First-principles data

Q: What does r2SCAN give for CuAl2-type iron hemiboride?
A: The formation energy is -0.24 eV per atom.
Experiment gives it a formation enthalpy of -71.2 kJ/mol (tetragonal).